HISS + transition-state theory with r2SCAN prefactors run on O-vacancy defect in a-InGaZnO₄ cooled at 3 K ps⁻¹, 168-atom sample no. 5 (remark: a learned potential made the glass; not checked against measurements) finished: log10 of the defect's diffusivity in cm²/s (charge +2, at 100 °C) = -23.1, log10 of the defect's diffusivity in cm²/s (charge +2, at 200 °C) = -18.7, log10 of the defect's diffusivity in cm²/s (charge +2, at 300 °C) = -15.8, log10 of the defect's diffusivity in cm²/s (charge +2, at 400 °C) = -13.8
r2SCAN + transition-state theory run on H at an interstitial site in amorphous In-Zn oxide (In:Zn = 5:1 at. ratio), mean over samples (remark: a learned potential made the glass; the activation energy is too high, to judge by measurements) finished: log10 of the defect's diffusivity in cm²/s (charge +1, at 100 °C) = -17.2, log10 of the defect's diffusivity in cm²/s (charge +1, at 200 °C) = -13.9, log10 of the defect's diffusivity in cm²/s (charge +1, at 300 °C) = -11.8, log10 of the defect's diffusivity in cm²/s (charge +1, at 400 °C) = -10.3
r2SCAN + transition-state theory run on an O vacancy in amorphous Ga-Zn oxide (Ga:Zn = 5:1), 174-atom sample no. 7 (remark: a learned potential made the glass; not checked against measurements) finished: log10 of the defect's diffusivity in cm²/s (charge +2, at 100 °C) = -20.0, log10 of the defect's diffusivity in cm²/s (charge +2, at 200 °C) = -16.1, log10 of the defect's diffusivity in cm²/s (charge +2, at 300 °C) = -13.6, log10 of the defect's diffusivity in cm²/s (charge +2, at 400 °C) = -11.9
HSE06 + transition-state theory with r2SCAN prefactors run on amorphous indium gallium zinc oxide (In:Ga:Zn = 1:4:1 in atomic ratio) with interstitial hydrogen, 174-atom sample no. 8 (remark: a learned potential made the glass; the activation energy is too high, to judge by measurements) finished: log10 of the defect's diffusivity in cm²/s (charge +1, at 100 °C) = -20.2, log10 of the defect's diffusivity in cm²/s (charge +1, at 200 °C) = -16.0, log10 of the defect's diffusivity in cm²/s (charge +1, at 300 °C) = -13.2, log10 of the defect's diffusivity in cm²/s (charge +1, at 400 °C) = -11.3
r2SCAN + transition-state theory run on interstitial H in amorphous In-Ga-Zn oxide (In:Ga:Zn = 3:2:1), 174-atom sample no. 3 (remark: a learned potential made the glass; the activation energy is too high, to judge by measurements) finished: log10 of the defect's diffusivity in cm²/s (charge +1, at 100 °C) = -18.8, log10 of the defect's diffusivity in cm²/s (charge +1, at 200 °C) = -14.8, log10 of the defect's diffusivity in cm²/s (charge +1, at 300 °C) = -12.2, log10 of the defect's diffusivity in cm²/s (charge +1, at 400 °C) = -10.4
HISS + transition-state theory with r2SCAN prefactors run on H at an interstitial site in amorphous Ga-Zn oxide (Ga:Zn = 1:5 at. ratio), 150-atom sample no. 5 (remark: a learned potential made the glass; the activation energy is too high, to judge by measurements) finished: log10 of the defect's diffusivity in cm²/s (at 100 °C, Fermi level at the conduction band minimum, with trapping at charge -1) = -18.8, log10 of the defect's diffusivity in cm²/s (at 200 °C, Fermi level at the conduction band minimum, with trapping at charge -1) = -14.8, log10 of the defect's diffusivity in cm²/s (at 300 °C, Fermi level at the conduction band minimum, with trapping at charge -1) = -12.3, log10 of the defect's diffusivity in cm²/s (at 400 °C, Fermi level at the conduction band minimum, with trapping at charge -1) = -10.5
HISS + transition-state theory with r2SCAN prefactors run on V_O in a-In-Ga-Zn-O (In:Ga:Zn = 4:2:3), 168-atom sample no. 4 (remark: a learned potential made the glass; not checked against measurements) finished: log10 of the defect's diffusivity in cm²/s (charge +2, at 100 °C) = -19.4, log10 of the defect's diffusivity in cm²/s (charge +2, at 200 °C) = -15.7, log10 of the defect's diffusivity in cm²/s (charge +2, at 300 °C) = -13.2, log10 of the defect's diffusivity in cm²/s (charge +2, at 400 °C) = -11.5
HSE06 (relaxed in HSE06) + transition-state theory with r2SCAN prefactors run on V_O in a-In-Ga-Zn-O (In:Ga:Zn = 3:1:2), mean over samples (remark: a learned potential made the glass; not checked against measurements) finished: log10 of the defect's diffusivity in cm²/s (at 100 °C, Fermi level at the conduction band minimum, with trapping at charge 0) = -20.8, log10 of the defect's diffusivity in cm²/s (at 200 °C, Fermi level at the conduction band minimum, with trapping at charge 0) = -16.7, log10 of the defect's diffusivity in cm²/s (at 300 °C, Fermi level at the conduction band minimum, with trapping at charge 0) = -13.9, log10 of the defect's diffusivity in cm²/s (at 400 °C, Fermi level at the conduction band minimum, with trapping at charge 0) = -12.1
HSE06 + transition-state theory with r2SCAN prefactors run on oxygen vacancy in amorphous indium–zinc oxide (In:Zn atomic ratio 1:2), 156-atom sample no. 2 (remark: a learned potential made the glass; not checked against measurements; corrected for the glass's own relaxation) finished: log10 of the defect's diffusivity in cm²/s (charge +2, at 100 °C) = -15.9, log10 of the defect's diffusivity in cm²/s (charge +2, at 200 °C) = -12.7, log10 of the defect's diffusivity in cm²/s (charge +2, at 300 °C) = -10.5, log10 of the defect's diffusivity in cm²/s (charge +2, at 400 °C) = -9.1
HSE06 (relaxed in HSE06) + transition-state theory with r2SCAN prefactors run on amorphous indium gallium zinc oxide (In:Ga:Zn = 5:1:6 in atomic ratio) with interstitial hydrogen, mean over samples (remark: a learned potential made the glass; the activation energy is too high, to judge by measurements) finished: log10 of the defect's diffusivity in cm²/s (charge +1, at 100 °C) = -15.9, log10 of the defect's diffusivity in cm²/s (charge +1, at 200 °C) = -12.8, log10 of the defect's diffusivity in cm²/s (charge +1, at 300 °C) = -10.9, log10 of the defect's diffusivity in cm²/s (charge +1, at 400 °C) = -9.5
HSE06 (relaxed in HSE06) + transition-state theory with r2SCAN prefactors run on V_O in a-In-Ga-Zn-O (In:Ga:Zn = 1:3:2), 168-atom sample no. 1 (remark: a learned potential made the glass; not checked against measurements; corrected for the glass's own relaxation) finished: log10 of the defect's diffusivity in cm²/s (at 100 °C, Fermi level at the conduction band minimum, with trapping at charge 0) = -23.8, log10 of the defect's diffusivity in cm²/s (at 200 °C, Fermi level at the conduction band minimum, with trapping at charge 0) = -19.1, log10 of the defect's diffusivity in cm²/s (at 300 °C, Fermi level at the conduction band minimum, with trapping at charge 0) = -16.0, log10 of the defect's diffusivity in cm²/s (at 400 °C, Fermi level at the conduction band minimum, with trapping at charge 0) = -13.9
HSE06 + transition-state theory with r2SCAN prefactors run on an O vacancy in amorphous In2O3, 180-atom sample no. 4 (remark: a learned potential made the glass; not checked against measurements; the highest saddle's energy is only estimated) finished: log10 of the defect's diffusivity in cm²/s (charge +2, at 100 °C) = -16.6, log10 of the defect's diffusivity in cm²/s (charge +2, at 200 °C) = -13.3, log10 of the defect's diffusivity in cm²/s (charge +2, at 300 °C) = -11.2, log10 of the defect's diffusivity in cm²/s (charge +2, at 400 °C) = -9.7
HSE06 + transition-state theory with r2SCAN prefactors run on interstitial H in amorphous In-Ga-Zn oxide (In:Ga:Zn = 5:1:3), 168-atom sample no. 4 (remark: a learned potential made the glass; the activation energy is too high, to judge by measurements) finished: log10 of the defect's diffusivity in cm²/s (charge +1, at 100 °C) = -19.8, log10 of the defect's diffusivity in cm²/s (charge +1, at 200 °C) = -16.1, log10 of the defect's diffusivity in cm²/s (charge +1, at 300 °C) = -13.7, log10 of the defect's diffusivity in cm²/s (charge +1, at 400 °C) = -11.9
HSE06 + transition-state theory with r2SCAN prefactors run on oxygen vacancy in amorphous indium–gallium oxide (In:Ga atomic ratio 1:1), mean over samples (remark: a learned potential made the glass; not checked against measurements) finished: log10 of the defect's diffusivity in cm²/s (at 100 °C, Fermi level at the conduction band minimum, with trapping at charge 0) = -20.4, log10 of the defect's diffusivity in cm²/s (at 200 °C, Fermi level at the conduction band minimum, with trapping at charge 0) = -16.4, log10 of the defect's diffusivity in cm²/s (at 300 °C, Fermi level at the conduction band minimum, with trapping at charge 0) = -13.8, log10 of the defect's diffusivity in cm²/s (at 400 °C, Fermi level at the conduction band minimum, with trapping at charge 0) = -12.0
HSE06 + transition-state theory with r2SCAN prefactors run on V_O in a-In-Ga-Zn-O (In:Ga:Zn = 1:1:4), 156-atom sample no. 3 (remark: a learned potential made the glass; not checked against measurements; the highest saddle's energy is only estimated) finished: log10 of the defect's diffusivity in cm²/s (charge +2, at 100 °C) = -20.6, log10 of the defect's diffusivity in cm²/s (charge +2, at 200 °C) = -16.6, log10 of the defect's diffusivity in cm²/s (charge +2, at 300 °C) = -14.0, log10 of the defect's diffusivity in cm²/s (charge +2, at 400 °C) = -12.1
DD-PBE0 + transition-state theory with r2SCAN prefactors run on oxygen vacancy in amorphous indium–zinc oxide (In:Zn atomic ratio 1:3), 153-atom sample no. 5 (remark: a learned potential made the glass; not checked against measurements) finished: log10 of the defect's diffusivity in cm²/s (charge +2, at 100 °C) = -16.3, log10 of the defect's diffusivity in cm²/s (charge +2, at 200 °C) = -12.9, log10 of the defect's diffusivity in cm²/s (charge +2, at 300 °C) = -10.8, log10 of the defect's diffusivity in cm²/s (charge +2, at 400 °C) = -9.2
r2SCAN + transition-state theory run on an O vacancy in amorphous In-Ga oxide (In:Ga = 2:1), 180-atom sample no. 7 (remark: a learned potential made the glass; not checked against measurements; corrected for the glass's own relaxation) finished: log10 of the defect's diffusivity in cm²/s (charge +2, at 100 °C) = -17.5, log10 of the defect's diffusivity in cm²/s (charge +2, at 200 °C) = -14.1, log10 of the defect's diffusivity in cm²/s (charge +2, at 300 °C) = -11.8, log10 of the defect's diffusivity in cm²/s (charge +2, at 400 °C) = -10.3
DD-PBE0 + transition-state theory with r2SCAN prefactors run on amorphous indium gallium zinc oxide (In:Ga:Zn = 2:2:1 in atomic ratio) with interstitial hydrogen, 168-atom sample no. 4 (remark: a learned potential made the glass; the activation energy is too high, to judge by measurements) finished: log10 of the defect's diffusivity in cm²/s (at 100 °C, Fermi level at the conduction band minimum, with trapping at charge -1) = -26.7, log10 of the defect's diffusivity in cm²/s (at 200 °C, Fermi level at the conduction band minimum, with trapping at charge -1) = -21.4, log10 of the defect's diffusivity in cm²/s (at 300 °C, Fermi level at the conduction band minimum, with trapping at charge -1) = -17.9, log10 of the defect's diffusivity in cm²/s (at 400 °C, Fermi level at the conduction band minimum, with trapping at charge -1) = -15.4
DD-PBE0 + transition-state theory with r2SCAN prefactors run on V_O in a-In-Ga-Zn-O (In:Ga:Zn = 2:1:3), mean over samples (remark: a learned potential made the glass; not checked against measurements) finished: log10 of the defect's diffusivity in cm²/s (at 100 °C, Fermi level at the conduction band minimum, with trapping at charge 0) = -20.6, log10 of the defect's diffusivity in cm²/s (at 200 °C, Fermi level at the conduction band minimum, with trapping at charge 0) = -16.5, log10 of the defect's diffusivity in cm²/s (at 300 °C, Fermi level at the conduction band minimum, with trapping at charge 0) = -13.8, log10 of the defect's diffusivity in cm²/s (at 400 °C, Fermi level at the conduction band minimum, with trapping at charge 0) = -11.9
r2SCAN + transition-state theory run on V_O in a-In-Ga-Zn-O (In:Ga:Zn = 1:2:1), 171-atom sample no. 1 (remark: a learned potential made the glass; not checked against measurements) finished: log10 of the defect's diffusivity in cm²/s (at 100 °C, Fermi level at the conduction band minimum, with trapping at charge 0) = -22.1, log10 of the defect's diffusivity in cm²/s (at 200 °C, Fermi level at the conduction band minimum, with trapping at charge 0) = -17.4, log10 of the defect's diffusivity in cm²/s (at 300 °C, Fermi level at the conduction band minimum, with trapping at charge 0) = -14.4, log10 of the defect's diffusivity in cm²/s (at 400 °C, Fermi level at the conduction band minimum, with trapping at charge 0) = -12.3
HSE06 (relaxed in HSE06) + transition-state theory with r2SCAN prefactors run on an O vacancy in amorphous Ga-Zn oxide (Ga:Zn = 1:1), mean over samples (remark: a learned potential made the glass; not checked against measurements) finished: log10 of the defect's diffusivity in cm²/s (charge +2, at 100 °C) = -25.0, log10 of the defect's diffusivity in cm²/s (charge +2, at 200 °C) = -19.9, log10 of the defect's diffusivity in cm²/s (charge +2, at 300 °C) = -16.6, log10 of the defect's diffusivity in cm²/s (charge +2, at 400 °C) = -14.3
DD-PBE0 + transition-state theory with r2SCAN prefactors run on H at an interstitial site in amorphous Ga-Zn oxide (Ga:Zn = 1:2 at. ratio), 156-atom sample no. 3 (remark: a learned potential made the glass; the activation energy is too high, to judge by measurements) finished: log10 of the defect's diffusivity in cm²/s (at 100 °C, Fermi level at the conduction band minimum, with trapping at charge -1) = -20.6, log10 of the defect's diffusivity in cm²/s (at 200 °C, Fermi level at the conduction band minimum, with trapping at charge -1) = -16.2, log10 of the defect's diffusivity in cm²/s (at 300 °C, Fermi level at the conduction band minimum, with trapping at charge -1) = -13.4, log10 of the defect's diffusivity in cm²/s (at 400 °C, Fermi level at the conduction band minimum, with trapping at charge -1) = -11.5
HSE06 (relaxed in HSE06) + transition-state theory with r2SCAN prefactors run on an O vacancy in amorphous In-Ga oxide (In:Ga = 3:1), 180-atom sample no. 5 (remark: a learned potential made the glass; not checked against measurements; corrected for the glass's own relaxation) finished: log10 of the defect's diffusivity in cm²/s (charge +2, at 100 °C) = -21.9, log10 of the defect's diffusivity in cm²/s (charge +2, at 200 °C) = -17.4, log10 of the defect's diffusivity in cm²/s (charge +2, at 300 °C) = -14.5, log10 of the defect's diffusivity in cm²/s (charge +2, at 400 °C) = -12.5
r2SCAN + transition-state theory run on oxygen vacancy in amorphous indium–gallium oxide (In:Ga atomic ratio 1:5), mean over samples (remark: a learned potential made the glass; not checked against measurements) finished: log10 of the defect's diffusivity in cm²/s (at 100 °C, Fermi level at the conduction band minimum, with trapping at charge 0) = -22.1, log10 of the defect's diffusivity in cm²/s (at 200 °C, Fermi level at the conduction band minimum, with trapping at charge 0) = -17.8, log10 of the defect's diffusivity in cm²/s (at 300 °C, Fermi level at the conduction band minimum, with trapping at charge 0) = -15.0, log10 of the defect's diffusivity in cm²/s (at 400 °C, Fermi level at the conduction band minimum, with trapping at charge 0) = -13.0